Relaxed structures from a DFT study of a 6-layer stack of BN in Ab Ca Ab Ca Ab Bc stacking; sites lettered from the bottom, anions in capitals

They can include metastable forms, forms that only their symmetry keeps from distorting, and reference structures, such as a clean host or a free molecule. Many lattices were held, and may come from another functional.

A free-standing sheet (6 B and 6 N atoms), relaxed in r2SCAN+rVV10:
12
Lattice="2.1632 -1.2489 0 2.1632 1.2489 0 0 0 30" pbc="T T F"
N 0 0 6.835
B 1.442 0 6.837
B 0 0 10.11
N 2.884 0 10.11
N 0 0 13.371
B 1.442 0 13.371
B 0 0 16.628
N 2.884 0 16.628
N 0 0 19.889
B 1.442 0 19.889
N 1.442 0 23.167
B 2.884 0 23.165

A free-standing sheet (6 B and 6 N atoms), relaxed in rev-vdW-DF2:
12
Lattice="2.1726 -1.2544 0 2.1726 1.2544 0 0 0 30" pbc="T T F"
N 0 0 6.844
B 1.448 0 6.844
B 0 0 10.113
N 2.897 0 10.113
N 0 0 13.371
B 1.448 0 13.371
B 0 0 16.628
N 2.897 0 16.628
N 0 0 19.886
B 1.448 0 19.886
N 1.448 0 23.158
B 2.897 0 23.158

A free-standing sheet (6 B and 6 N atoms), relaxed in optB86b-vdW:
12
Lattice="2.1739 -1.2551 0 2.1739 1.2551 0 0 0 30" pbc="T T F"
N 0 0 6.875
B 1.449 0 6.875
B 0 0 10.13
N 2.899 0 10.13
N 0 0 13.377
B 1.449 0 13.377
B 0 0 16.622
N 2.899 0 16.622
N 0 0 19.869
B 1.449 0 19.869
N 1.449 0 23.127
B 2.899 0 23.127

A free-standing sheet (6 B and 6 N atoms), relaxed in LDA:
12
Lattice="2.156 -1.2447 0 2.156 1.2447 0 0 0 30" pbc="T T F"
N 0 0 6.931
B 1.437 0 6.933
B 0 0 10.156
N 2.875 0 10.157
N 0 0 13.385
B 1.437 0 13.385
B 0 0 16.613
N 2.875 0 16.613
N 0 0 19.842
B 1.437 0 19.843
N 1.437 0 23.072
B 2.875 0 23.07
